Calculated properties

Within r2SCAN+rVV10, CoVF8 in No. 4 is found to have a formation energy of -2.63 eV atom⁻¹. Within HSE06 hybrid DFT, BaAl2B2O7 in Pmn21 is found to have a formation energy of -2.93 eV atom⁻¹.